Compound & Symmetry & Method & Remark & Alloy formation enthalpy from the R-3m parent compounds GdLaO₂ and GdLaN₂ [meV atom⁻¹] \\
\hline
Gd₂La₂N₃O & Pm, No. 6 & DFT-PBEsol & doubtful: the cell and its end members may not have kept one structure & -69.02 \\